Computed values

Formula & Space group & Case & Method & Remark & Result \\
\hline
(0001) surface of α-Al$_{2}$O$_{3}$, hydroxylated with 15.3 bridging OH per nm² & - & reaction O-H* + Sn(iPr)(NMe2)3 → O-Sn(iPr)(NMe2)2* + HNMe2 (first ligand exchange), A$_{cell}$ = 1.37 nm² & r2SCAN+rVV10 & - & new Sn-O bond length in the product 2.01 Å \\
alpha-quartz silicon(IV) oxide & P3$_{2}$21 & Zr$_{\mathrm{Si}}$-Ga$_{\mathrm{Si}}$, charge 0, spin 1/2, about C1 symmetry, nucleus: Zr with 4 O at 1.90 to 2.05 Å, part of the defect, 2.05 Å from the atom with the most spin & PBEsol on HSE06 geometries & HSE06, which gave the structure, may spread the hole too far; the isotropic part lacks core polarization & ⁹¹Zr anisotropic hyperfine coupling constant b (A∥ = a + 2b) -6.07 MHz \\
N_O near the a-SiO$_{2}$/a-InGaZnO$_{4}$ interface & - & 2.5 Å from interface 1 in a-InGaZnO$_{4}$, coordinated by 1 Ga, 1 In and 1 Zn & r²SCAN & one site in one model; the glass itself may hold the carrier; includes a wider rearrangement of the stack; not converged with the cell's size; the same calculation in HSE06 missed its lab check & trap energy E$_{T}$ − E$_{V}$ for the +2/-1 transition, with respect to the a-InGaZnO$_{4}$ valence band 0.93 eV \\
In-Ga-O in the amorphous phase (In:Ga at. ratio 1:5) & - & O atom (bonded to 3 Ga; 3.88 Å from the defect) at an O vacancy (charge 0; the missing O was bonded to 3 Ga; nearest metals Ga at 1.7 Å, Ga at 2.2 Å, Ga at 2.2 Å, Ga at 3.4 Å and Ga at 3.5 Å) & LAK on r2SCAN geometries & such values missed their lab check; a learned potential made the glass; includes a lasting rearrangement of the glass & ¹⁷O quadrupolar coupling constant C_Q 5.29 MHz \\
cubic Sc2O3 & Ia-3 & Al on Sc's site next to Zr on Sc's site, charge 0, C1 symmetry, atom: the defect's Al, with 6 O as neighbours & RPBE at r2SCAN's lattice & - & Einstein frequency along the stiffest axis (all other atoms fixed) 416 1/cm \\
Ga-Zn-O in the amorphous phase (Ga:Zn at. ratio 1:2) & - & Zn atom (bonded to 5 O at 1.95 to 2.27 Å), pristine structure from quench run 3 & HSE06 on r2SCAN geometries & such values missed their lab check; a learned potential made the glass & ⁶⁷Zn NMR quadrupolar coupling parameter C_Q 21.3 MHz \\
clean (110)-oriented In$_{0.5}$Ga$_{0.5}$As surface & - & C atom (bonded to H, O and 2 C) of intact adsorbed iPrOH, surface coverage 0.69 nm⁻² & HSE06 ΔSCF on r2SCAN+rVV10 geometries & its lab check passed, but had no case like this; the alloy is an ordered stand-in & C 1s core ionization energy (relative to the vacuum level of the surface with no adsorbate, calibrated using one experimental peak) 291.93 eV \\
initially unpassivated silver (111) surface with fluorine adsorbed to an areal density of 27.8 atoms/nm² & - & reaction 1/2 F2(g) → F(surface), 0.86 nm² slab cell & rev-vdW-DF2//r2SCAN+rVV10 & r2SCAN+rVV10 missed its lab check; a rebuilt layer, which a real surface needn't reach & cumulative average reaction energy up to this coverage, starting from zero -2.17 eV; mean differential reaction energy over the coverage step from 20.9 per nm² to this coverage -1.97 eV \\
polar Pca2₁ Hf$_{0.5}$Zr$_{0.5}$O$_{2}$ containing Zn on 3.12% of cation sites together with compensating O-site vacancies on 1.56% of O sites & - & uniform switching with polar-spacer interchange, (001) film, ε$_{biax}$ = 0%, one quasirandom Zr$_{16}$Hf$_{15}$ZnO$_{63}$ cell & HSE06 on r2SCAN+rVV10 geometries & not checked against measurements & activation barrier for ferroelectric switching 49.2 meV per formula unit \\
cubic Y2O3 & Ia-3 & interstitial Ni, in the lowest form on its migration path & GGA-PBEsol & not checked against measurements & lowest principal elastic dipole moment at charge 0 (positive sign: defect expands the lattice) 7.1 eV; intermediate principal elastic dipole component, charge 0 (sign convention: positive = expansive) 9.3 eV; maximum eigenvalue of the elastic dipole tensor P$_{ij}$ for q = 0 (positive = expansive) 11.5 eV \\
the sublimation 1/2 Er2(OtBu)2(C5H5)4(s) → ErC14H19O(g) & - & molecular crystal, space group P21/c, 2 formula units per primitive cell & r2SCAN+rVV10//rev-vdW-DF2 & the same calculation in rev-vdW-DF2 missed its lab check on differences between like compounds & ΔE$_{sub}$ (static, no vibrations) 194.7 kJ/mol; sublimation enthalpy ΔH$_{sub}$ at 298 K 185.4 kJ/mol \\
gaseous Cr(C6H6)(CO)3⁻ & - & doublet, anion of: (benzene)tricarbonylchromium & ωB97X-D3(BJ) & the ion is at best metastable & ZPVE 3.420 eV \\
diamond cubic Si & Fd-3m & Sn on Si's site next to Te on Si's site, in its lowest form at each charge & HSE06 & - & CTL (+2/+1) referenced to the valence band edge, cell volume changed hydrostatically by -1.5% 0.744 eV; CTL (+2/+1) referenced to the valence band edge, cell volume changed hydrostatically by +1.5% 0.769 eV; E$_{v}$-referenced +2/+1 charge-state transition energy at -2% biaxial strain in the (001) plane, most favourable orientation 0.610 eV; E$_{v}$-referenced +2/+1 charge-state transition energy at +2% biaxial strain in the (001) plane, most favourable orientation 0.571 eV; CTL (+2/+1) from the valence band edge at -1% strain, [110] uniaxial loading, most favourable orientation 0.663 eV; CTL (+2/+1) from the valence band edge at +1% strain, [110] uniaxial loading, most favourable orientation 0.699 eV \\
lanthanum-doped R3m InGaZnO$_{4}$ with a dopant concentration of 1.4×10²¹ cm⁻³ (11.1% of the gallium sites) & - & Ga and Zn ordered into separate layers, periodic impurities in the neutral charge state, lattice vectors from r2SCAN before doping, SOC off & TASK on r2SCAN geometries & not checked against measurements & host-core-aligned shift of the valence band maximum (VBM) with doping 0.026 eV; unfolded weight at the valence band edge E$_{v}$ 93 %; atom-projected weight of La at the valence band edge E$_{V}$ 0.1 %; ΔE$_{CBM}$ (doped minus undoped, host cores aligned) 0.152 eV; Bloch spectral weight of the CB edge 90 %; La character at the bottom of the conduction band 1.1 % \\
GaN with dual cation substitution by Zn (4.17%) and Sn (4.17%) in the layered-hexagonal (h-BN-type) phase, layers held planar & - & stress-free, Ga$_{44}$Zn$_{2}$Sn$_{2}$N$_{48}$ SQS supercell, one configuration & HSE06 on r2SCAN+rVV10 geometries & not checked against measurements & relative energy (wurtzite phase = 0) 462.8 meV per formula unit \\
the reaction SiH3CH3* → SiH2CH3* + H* on Ni/Si-terminated NiSi(111) precovered with 0.6 iPr-dad per nm² & - & 1.54 nm² cell, iPr-dad: 1,4-diisopropyl-1,4-diazabutadiene & rev-vdW-DF2 & this method missed its lab check on clean surfaces' barriers; an adsorbed state may be short-lived; the saddle is mainly another motion than the bond's breaking & barrier height from the adsorbed reactant to the transition state 0.22 eV \\
zinc-blende gallium monoarsenide & - & Se$_{\mathrm{As}}$-Cu$_{\mathrm{Ga}}$, charge -1, atom: As with 1 Cu at 2.35 Å and 3 Ga at 2.42 to 2.43 Å, 2.4 Å from the defect & r²SCAN & - & ground-state Bader charge of As -0.59 e; Bader charge difference Δq of As (defective minus pristine crystal) 0.08 e \\
gaseous ZnCl(NiPr2) & - & name: chloro(diisopropylamido)zinc & binary-encounter-Bethe (BEB) theory on Hartree-Fock orbitals with an ωB97M-V threshold & this method missed its lab check & total electron-impact ionization cross section at the peak 23.2 Å² \\
interstitial H in amorphous SnO2 & - & mean over sites & HSE06 & a learned potential made the glass; not checked against measurements; only 6 of 18 sites gave a value; in r2SCAN it would probably ionise first at some sites & lowest elementary-step migration energy of metal-bound H to another metal, charge -1 0.80 eV \\
In-Ga-O in the amorphous phase (In:Ga at. ratio 1:2) & - & O atom (neighbours Ga at 1.87 Å (which has 5 O), Ga at 1.88 Å (5 O), In at 2.07 Å (6 O); 3.24 Å from the defect) at an O vacancy holding one H (charge +1; as H on metal; the missing O was bonded to 2 In and 1 Ga; nearest metals Ga at 1.9 Å, In at 2.7 Å, Ga at 3.0 Å, Ga at 3.2 Å and In at 3.2 Å) & r²SCAN & such values missed their lab check; a learned potential made the glass & ¹⁷O quadrupolar coupling constant C_Q 4.34 MHz; EFG asymmetry parameter η 0.38 \\
HfO$_{2}$($\bar{1}$11) (monoclinic, hydroxylated, 2.3 terminal OH nm⁻² + 2.3 bridging OH nm⁻²) & - & surface Hf atom (bonded to 5 O, and to C of the adsorbate; 1.6 Å below the adsorbate-free surface's top heavy atom) beside intact adsorbed C2H2, surface coverage 0.76 nm⁻² & HSE06 ΔSCF on r2SCAN+rVV10 geometries & its lab check passed, but had no case like this; its calibration, in a metal, may not carry over; a bond of the surface opens; less sure for a transition metal in a compound & Hf 4f7/2 core ionization energy (relative to the vacuum level of the surface with no adsorbate, calibrated using one experimental peak) 21.08 eV \\
monoclinic zirconium oxide & P2$_{1}$/c & Si$_{\mathrm{Zr}}$-Mg$_{\mathrm{Zr}}$, ground-state configuration in each charge state & DD-r2SCAN & not checked against measurements & Ω$_{rel}$ for q = -2 with E$_{F}$ at the valence-band maximum 4.0 Å^3; relaxation volume ΔV$_{rel}$ of the -2 charge state, Fermi energy at the conduction band edge 3.4 Å^3; biaxial strain coefficient of the formation energy ((001) plane, tensile strain positive) in charge state -2, Fermi energy at the valence-band maximum 120 meV/%; ∂E$_{form}$/∂ε for [100] uniaxial loading with free lateral relaxation, tensile strain positive, charge -2, Fermi energy at the VBM -54 meV/% \\
In-Ga-Zn oxide (amorphous, 3:1:1 metal atomic ratio) & - & O atom (bonded to 1 In and 2 Ga; 2.56 Å from the defect) at interstitial H (charge -1; as a hydroxyl; nearest metals Ga at 2.4 Å, Zn at 2.5 Å, In at 2.6 Å, In at 2.8 Å and In at 2.9 Å) & LAK on r2SCAN geometries & such values missed their lab check; a learned potential made the glass; it may ionize in a larger cell; metals trap two of the electrons, and in HSE06 such forms are almost never as stable as charge +1; includes a lasting rearrangement of the glass & ¹⁷O quadrupolar coupling constant C_Q 5.72 MHz \\
gaseous AlCl3(C2H4) & - & name: trichloro(ethylene)aluminium & binary-encounter-Bethe (BEB) theory on G0W0 levels//ωB97X-D3(BJ) & not checked against measurements & total ionisation cross section σ$_{ion}$ for 12 eV electrons 0.116 Å²; total ionisation cross section σ$_{ion}$ for 15 eV electrons 2.33 Å²; total ionisation cross section σ$_{ion}$ for 20 eV electrons 6.73 Å²; total ionisation cross section σ$_{ion}$ for 30 eV electrons 12.7 Å²; total ionisation cross section σ$_{ion}$ for 50 eV electrons 17.3 Å²; total ionisation cross section σ$_{ion}$ for 70 eV electrons 18.0 Å² \\